Nb3Ru (Immm) was studied in HISS (remark: doubtful: it includes the strain energy of another functional's geometry), where its relative total energy (P4/mmm phase taken as zero) equals 15.09 meV per atom.